Simulation summary

According to r2SCAN+U, Tl₂Ba₅Mn₅S₁₂O₄₈ (space group P1) has a theoretical band gap with SOC of 1.84 eV.

At the HSEsol level, HgTiO₃ (mercury titanate) (space group C2/m) shows a mean atomic volume of 13 Å³/atom.

According to DFT (r2SCAN), RhMnGe (space group Pnma) has a modulus of rigidity (G) of 55 GPa and a Young modulus of 146 GPa.

At the DFT (r2SCAN) level, NbZrSrBaO₆ (space group F4̄3m) shows a modulus of rigidity (G) of 92 GPa and a Young modulus of 235 GPa.

According to r2SCAN+rVV10, spinel In₂CoS₄ has a K_0 of 81 GPa.

According to DFT (r2SCAN), a neutral vacancy on the C sublattice (V_{C}) in CrMo₃C₄ (space group P6̄m2) (C-rich growth conditions) has an E_form of 1.5 eV.

According to DFT (r2SCAN), La3Sb5O12 (space group I-43m) has an E_f of -2.4 eV per atom.

According to DFT (r2SCAN), AuMgCs₂As (space group P6₃/mmc) has an E_f of -0.5 eV per atom.